Calculated properties

Calculations on gaseous Nb(OH) (name: hydroxoniobium) with binary-encounter-Bethe (BEB) theory on Hartree-Fock orbitals with an ωB97M-V threshold (remark: not checked against measurements; Hartree-Fock's electronic state may differ from DFT's) yield a maximum total electron ionization cross section σ_max of 7.82 Å² and a peak position of the electron-impact ionization cross section of 64 eV.
Calculations on Zn(OSiH3)(g) dissociating to Zn(g) and SiH3O(g) with PBE0-D3(BJ)//ωB97X-D3(BJ) (remark: not checked against measurements) yield a bond dissociation energy D_0 of 2.00 eV.
Calculations on a Ga atom (neighbours O at 1.85, 1.89, 2.04 and 2.08 Å; H at 1.63 Å; nearest metal Ga at 3.00 Å; 1.63 Å from the defect) at an O vacancy holding one H (charge -1; as H on metal; the missing O was bonded to 2 In and 2 Ga; nearest metals Ga at 1.9 Å, Ga at 2.4 Å, In at 2.5 Å, In at 2.6 Å and In at 2.7 Å) in amorphous indium-gallium oxide (1:2 In:Ga) with LAK ΔSCF on r2SCAN geometries (remark: not checked against measurements; a learned potential made the glass; metals trap two of the electrons, and in HSE06 such forms are almost never as stable as charge +1; without the cell's charged background, about 0.2 eV higher per unit of positive charge) yield a Ga 2p chemical shift in binding energy, referenced to the average of all Ga sites in the defect-free film of 0.05 eV.
With rev-vdW-DF2, we obtain for Ti(HI)(NH) adsorbed on N/Ti-terminated TiN(100) a net Bader charge of the adsorbate of -0.06 e, an adsorption-induced work function change at a coverage of one adsorbate per 1.07 nm² of 0.34 eV and a highest adsorbate normal-mode frequency (harmonic approximation) of 3425 cm-1.
With LAK + Landauer transport, we obtain for S at the Σ13(431)[-111] symmetric tilt GB in bcc Mo (interstitial solute, areal density 3.95 nm⁻²) (remark: the same calculation in r2SCAN missed its lab check on pure metals' clean boundaries; may not be converged) an increase in resistance-area product over the clean boundary of 0.176 fΩ m², a specific resistance (resistance × area) of 1.04 fΩ m², a mean electron reflectance of 54.1 % and an areal Landauer conductance of 0.5213 ×10¹⁵ S/m².
With ωB97M-V//ωB97X-D3(BJ), we obtain for the gas-phase DEA channel Rh(NH2)(OAc)2 + e⁻ → Rh(OAc)2 + NH2⁻ (remark: not checked against measurements) a thermochemical threshold at 0 K of 1.06 eV.
Calculations on a C atom (bonded to 3 H and B; C-B 1.61 Å) of intact adsorbed BMe3 on amorphous Al2O3 with a surface OH density of 7.2 nm⁻² (coverage 0.90 × 10¹⁴ cm⁻²) with r2SCAN+rVV10 (remark: one small patch, and a learned potential made the glass; the surface is metastable, as it has a lower form) yield a C-H bond length (min) of 1.09 Å, a longest C–H bond of 1.10 Å and a height above the topmost non-hydrogen atom of the adsorbate-free surface of 2.0 Å.
Calculations on Cu_6/Si0.5Ge0.5(100)-(2×1) with each surface dimer atom capped by one H (best structure from the search, no reaction with the substrate) with HSE06+D3(BJ)//r2SCAN+rVV10 (remark: the same calculation in r2SCAN+rVV10 missed its lab check; a larger cell may hold a lower, longer shape; rests on an intact structure that is metastable against reacting with the surface) yield an average energy per atom needed to remove all atoms of the cluster from the surface to vacuum as free atoms of 2.38 eV and a ΔE of fission into supported clusters of size 4 and 2 of 0.96 eV.
Calculations on the gas-phase DEA pathway of RuCl2(CO)4 with RuCl2(CO)3⁻ as the ionic fragment and CO as the neutral fragment with PBE0-D3(BJ)//ωB97X-D3(BJ) (remark: not checked against measurements) yield a thermochemical threshold at 0 K of -1.61 eV.
Calculations on Ag at the Cu(111)/β-Si3N4(0001) coincidence interface (0.50 nm² of interface per solute atom, surface cell ratio 9:1, relative rotation 0°, residual Si3N4 strain -0.3% / -0.3%) with DFT-PBEsol (remark: not checked against measurements; an idealized interface, with no sites tried inside the Si3N4) yield an E_seg,min (from a bulk Cu substitutional site, negative if bound) of -0.26 eV.
Calculations on an N atom (in C10H26HfN3; bonded to 2 C and Hf; one of 2 alike) of the adsorbed product of the step O-Hf(NEt2)3* → O-Hf(NHEt)(NEt2)2* + CH2=CH2 (earlier: Hf(NEt2)4 binds at O-H and loses NEt2 as HNEt2) on α-cristobalite SiO2(101) with 4.9 single silanols per nm² (coverage 0.61 per nm²) with PBEsol ΔSCF on r2SCAN+rVV10 geometries (remark: not checked against measurements; the product may have lower forms) yield a core-level N 1s binding-energy shift (relative to N bonded to 2 C and Hf in gaseous Hf(NEt2)4) of 0.20 eV.
With DFT-PBEsol, we obtain for rutile TiO2 codoped with 1 Sc_Ti and 1 Cl_O per 8 f.u. (clamped single-domain crystal at 0 K, lowest-energy atomic arrangement found, optimized at zero stress, space group Cm, referred to ideal rutile axes a ≤ b) (remark: the same calculation in r2SCAN+rVV10 missed its lab check; the cell is polar, so this may be a frozen ferroelectric's response; undoped rutile TiO2 comes out much too soft) an average static dielectric constant of 71.4, a static k-value in the a direction of 82.4, a static relative permittivity along the b axis of 72.2 and a static dielectric constant along c of 59.7.
Calculations on a V atom in place of Mo in an isolated MoS2 monolayer (2H polytype) with both in-plane lattice constants expanded by 4% with r2SCAN+rVV10 (remark: a lower bound, as the guest's own compounds aren't counted; not checked against measurements) yield an E_f (q = 0, Mo-rich, μ_V = μ(bcc V)) of -0.04 eV and an E_f (q = 0, S-rich, μ_V = μ(bcc V)) of -2.67 eV.
With HISS, we obtain for the H-decorated N dangling bond at an Si–N–Si site close to the Si3N4-on-Si(001) interface (z = 0.4 Å into amorphous Si3N4, with z = 0 at interface 1) (remark: one site in one model; the defect moves or rebonds away from this site; a lower structure may be missing; not checked against measurements) a detachment energy of hydrogen as a free atom, with the charge state staying at 0 of 3.32 eV, a hydrogen binding energy referenced to the free atom for a Fermi level at the silicon valence band edge (positive when bound) of 2.86 eV, a hydrogen binding energy referenced to the free atom for a Fermi level in the middle of the silicon band gap (positive when bound) of 3.32 eV and a H detachment energy to a free atom (electron chemical potential at the Si conduction band bottom, positive if bound) of 2.77 eV.
With CCSD(T)//ωB97X-D3(BJ), we obtain for the gas-phase dissociative electron attachment e⁻ + SnH2(NMe3) → SnH2⁻ + NMe3 (remark: not checked against measurements) a thermochemical threshold at 0 K of -0.08 eV.
Calculations on CH2NCH2 adsorbate on Ni-terminated δ-Ni2Si(100) (lattice axes b < a < c) with r2SCAN+rVV10//rev-vdW-DF2 (remark: the same calculation in rev-vdW-DF2 missed its lab check) yield an energy of formation from CH4(g), NH3(g) and H2(g) of 2.49 eV.
With r2SCAN+rVV10, we obtain for the reaction O-InMe(dmp)* + H2O → O-In(OH)(dmp)* + CH4 (co-reactant's ligand exchange; following O-H* + InMe2(dmp) → O-InMe(dmp)* + CH4; the grafted In is bonded to two O of the surface; dmp = 3-dimethylaminopropyl) on amorphous InGaZnO4 surface with 6.9 OH groups per square nanometer (slab area 1.16 nm² per cell) (remark: this method missed its lab check on barriers; one patch of a glass that a learned potential made; the barrier may be largely the molecule's release from another site) an intrinsic activation energy (adsorbed state to transition state) of 1.53 eV, an energy of the activated complex with the isolated reactants taken as zero of 0.58 eV and a reverse activation energy relative to the adsorbed products of 1.48 eV.
Calculations on the gas-phase dissociative ionization e⁻ + Nb(NtBu)(NEt2) → Nb(NtBu)⁺ + NEt2 + 2 e⁻ with B2GP-PLYP-D3(BJ)//ωB97X-D3(BJ) (remark: not checked against measurements; a ground state's spin is unsure) yield a thermochemical threshold at 0 K of 9.85 eV.
Calculations on the reaction HF(g) → F(surface) + 1/2 H2(g) on F/Ge(100), coverage 15.6 F nm⁻², adsorbed on the clean p(2×2) buckled-dimer reconstruction (1.28 nm^2 surface supercell) with rev-vdW-DF2//r2SCAN+rVV10 (remark: r2SCAN+rVV10 missed its lab check on metals; a rebuilt layer, which a real surface needn't reach) yield a cumulative average reaction energy up to this coverage, starting from zero of -0.56 eV.
With DFT-PBEsol, we obtain for La11Ni4In9 in Cmmm (r2SCAN structure, axes c < a < b) a Sharvin conductance per unit area through the (111) plane of 0.340 ×10¹⁵ S/m².
With RPBE//rev-vdW-DF2, we obtain for the reaction SiHBr2* → SiHBr* + Br* on Si-terminated ZrSi2(021) (axes c < a < b) a barrier height from the adsorbed reactant to the transition state of 0.61 eV.
Calculations on the reaction Rh(acac)3(g) + 3/2 CH3OH(g) → Rh(s) + 3 Hacac(g) + 3/2 HCHO(g) (Hacac: acetylacetone (enol), acac: acetylacetonate) with optB88-vdW//rev-vdW-DF2 (remark: this method missed its lab check, putting depositions too far uphill) yield an electronic energy of reaction of 1.21 eV, a reaction free energy ΔG(T = 200 °C, p_i = 1 bar for each gas) of -0.79 eV, a reaction free energy ΔG(T = 300 °C, p_i = 1 bar for each gas) of -1.15 eV and a reaction free energy ΔG(T = 400 °C, p_i = 1 bar for each gas) of -1.50 eV.
With LC-ωPBE-D3(BJ)/SMD//B3LYP-D4, we obtain for Si–N bond cleavage in Si(OH)3-NHCH3 (a cluster model of SiCN) by H3PO4 in aqueous solution (with 3 extra explicit water molecules and 1 M etchant, via an associative route) (remark: this method missed its lab check) a reactant-complex free energy at 25 °C, referenced to the free reactants of -19.7 kJ mol⁻¹, a relative Gibbs energy of TS1 (Si-O formation, 25 °C, separated reactants taken as zero) of -3.8 kJ mol⁻¹, a ΔG of the adduct intermediate with respect to the separate reactants at 25 °C of -38.6 kJ mol⁻¹, a G(TS2) − G(separated reactants) for Si–N bond breaking with H transfer at 25 °C of -4.6 kJ mol⁻¹ and a Gibbs energy ΔG of the post-reactive complex relative to the reactants at infinite separation (25 °C) of -82.4 kJ mol⁻¹.
Calculations on scandium at a substitutional site (Sc_Ti) in alpha-titanium with DFT-PBEsol (remark: this method missed its lab check) yield a lowest eigenvalue of the elastic dipole tensor (positive for lattice expansion) of 3.1 eV, an intermediate eigenvalue of the elastic dipole tensor (positive for lattice expansion) of 4.1 eV and a P_1 (elastic dipole principal values ordered P_1 ≥ P_2 ≥ P_3, positive for dilatation of the crystal) of 4.1 eV.
With DFT (r2SCAN), we obtain for (Zn, Si)-codoped w-Al0.67Sc0.33N with Zn on 2.08% and Si on 2.08% of cation sites (no applied stress, one SQS realization with cell contents Al30Sc16SiZnN48, uniformly poled (one domain)) (remark: not checked against measurements) a piezoelectric tensor element e33 of 2.42 C/m², a piezoelectric tensor element e31 of -0.70 C/m², a piezoelectric tensor element e15 of -0.24 C/m² and an effective thin-film piezoelectric coefficient e31,f of -2.17 C/m².
Calculations on YNiGa4 in Cmcm, #63 (at the r2SCAN equilibrium geometry, lattice constants ordered a < c < b) with HSE06 + Boltzmann transport with a constant relaxation time (remark: the same calculation in r2SCAN missed its lab check on Hall coefficients for a constant mean free path) yield an ordinary low-field Hall coefficient R_H for B ∥ a at 295 K (negative for electrons) of 1.97 ×10⁻¹⁰ m³/C, an ordinary Hall coefficient R_0 at 295 K in a weak field parallel to b (negative for electron-like carriers) of 1.95 ×10⁻¹⁰ m³/C, a low-field ordinary Hall coefficient R_H at 295 K for B ∥ c of 2.13 ×10⁻¹⁰ m³/C and a low-field ordinary Hall constant at 295 K, averaged over field directions (positive if hole-like) of 2.02 ×10⁻¹⁰ m³/C.
Calculations on orthorhombic Pbcn HfO2 (epitaxially strained to the (001) plane of the polar phase at -3% biaxial strain, in its own lowest-energy orientation) with r2SCAN+rVV10 yield an effective coordination number (ECN) of Hf of 5.8, an average bond length l_av of Hf of 2.068 Å, an effective coordination number (ECN) of O of 2.9 and an average bond length l_av of O of 2.068 Å.
Calculations on an ordered monolayer of the phosphonic acid C8H19O3P (R-PO(OH)2 → RPO3H* + ½ H2, R = octyl) on bare Ir(111) with r2SCAN+rVV10 on rev-vdW-DF2 geometries (remark: this kind of calculation missed its lab check) yield a packing density with the lowest energy per molecule among 3.93, 4.49 and 5.24 of 3.93 molecules/nm².
Calculations on the gas-phase reaction Bi(OiPr)3 + H2O → Bi(OH)(OiPr)2 + iPrOH with transition-state theory on ωB97M(2)//PBE0-D3(BJ) (remark: not checked against measurements; the barrier from the reactants' complex may be much higher) yield a decadic logarithm of the rate per molecule (s⁻¹) at T = 200 °C with 100 Pa of the co-reactant of -0.1, a decadic logarithm of the rate per molecule (s⁻¹) at T = 300 °C with 100 Pa of the co-reactant of 0.3 and a decadic logarithm of the rate per molecule (s⁻¹) at T = 400 °C with 100 Pa of the co-reactant of 0.7.
With DFT (r2SCAN), we obtain for Al-doped tetragonal (P42/nmc) Hf0.5Zr0.5O2 with Al on 6.25% of cation sites and compensating vacancies on 1.56% of O sites (ε_xx = ε_yy = -3% referred to the polar phase's (001) plane, this phase's own lowest-energy orientation, one SQS realization, Hf15Zr15Al2O63) (remark: not checked against measurements; the tetragonal cell is distorted, and is tetragonal only on average) a ⟨ε_∞⟩ of 4.73.
Calculations on a vacuum-separated Hf0.5Zr0.5O2 (112) slab containing 8 cation planes and constructed from the tetragonal structure (space group P42/nmc) (indices for lattice parameters 3.6, 3.6 and 5.2 Å, cation planes alternately Hf and Zr, ε_biaxial = +3%, pristine surfaces) with r2SCAN on r2SCAN+rVV10 geometries (remark: not checked against measurements) yield a parent-crystal energy at the film's strain, referenced to the bulk monoclinic P21/c phase at zero strain of 149.8 meV per cation.
Calculations on Laves phase KBi2 (crystal structure from r2SCAN) with LAK (remark: without dispersion, so weakly bound layers or chains may lie too far apart) yield a ρλ at constant λ of 14.2 ×10⁻¹⁶ Ω m².